Computed values

GGA-PBEsol run on Ru substituting for Al at the (211) twin boundary in θ-CuAl2, 1.36 solute atoms per nm² (remark: not checked against measurements; may include another fault beside the boundary) finished: segregation energy from the same sort of site in bulk CuAl2 (negative if bound) at the most stable site = -1.03 eV